DFT results

Within r2SCAN, glassy La₀.₅₁Al₀.₄₉O₀.₆₄₄N₀.₅₇₁ (remark: a learned potential made the glass) is found to have an ε_s of 21.2.
Within r2SCAN, glassy 45.6SnO₂-37.3ZnO-13.5SiO₂-3.6Ga₂O₃ (mol%) (remark: a learned potential made the glass) is found to have an ε_s of 12.8.
glassy As₃₉Sb₂₄Se₃₇ was studied in r2SCAN+rVV10 (remark: a learned potential made the glass), where its density equals 5.084 g/cm^3, its Young's modulus E equals 21.6 GPa, its average atomic coordination equals 2.69, its mean nearest-neighbour bond distance equals 2.577 Å and its per-atom formation energy equals -0.0255 eV per atom.
Within r2SCAN, amorphous Si53B47 oxynitride with 25% N (remark: a learned potential made the glass) is found to have an ε_s of 4.39.